First-principles data

compound & symmetry & case & functional & remark & effective mass of electrons [m_0] & experiment \\
\hline
ZnTeMoO$_6$ & - & two-dimensional crystal & r2SCAN meta-GGA & - & 1.01 & - \\
t-hafnium(IV) oxide & - & (001) plane strained biaxially by +3% & r2SCAN meta-GGA & - & 0.73 & - \\
LuTaO$_4$ (lutetium orthotantalate) & P-4m2 & - & DFT-LDA & doubtful & 0.62 & - \\
SnSiO$_3$ & R-3 & - & GGA-PBEsol & - & 0.85 & - \\
Cd$_3$ZnSn$_2$O$_8$ & Pm & - & GGA-PBEsol & - & 0.14 & - \\
trigonal In$_{4}$S$_{2}$SeTe & No. 156 & - & PBE+D3(BJ) & doubtful: the gap is so narrow that the bands may be inverted & 0.07 & - \\
ordered Na$_{0.75}$Li$_{0.25}$S & P-3m1 & (0001) plane strained biaxially by +2.4% & vdW-DF-cx & - & 0.97 & - \\
InP (indium monophosphide) & - & - & PBE+SOC & - & 0.04 & electron mass = 0.077 m_e (zincblende, 300 K) \\
NaMnO$_2$ (sodium manganese(III) oxide) & P-1 & - & TPSS & doubtful & 2.06 & - \\
Sc2InAlN4 & R-3m & - & GGA-PBEsol & - & 0.52 & - \\
cubic perovskite rubidium trifluorozincate & Pm-3m & (111) plane strained biaxially by +1% & PW91 & - & 0.42 & - \\
TaVO$_5$ & Cm & - & rSCAN & doubtful & 3.42 & - \\